pristine β-Si<sub>3</sub>N<sub>4</sub>(10-10), surface N atom (bonded to 4 Si; 1.9 Å below the adsorbate-free surface's top heavy atom; one of 2 alike) beside reacted AlCl3 (split into AlCl (on N) and 2 × Cl (on Si)), coverage 0.76 per nm² / r2SCAN on r2SCAN+rVV10 geometries (remark: other products may be lower) / Q<sub>Bader</sub> of N (ground state) -2.29 e / net Bader charge of the core-ionized nitrogen atom, core-hole charge included -1.75 e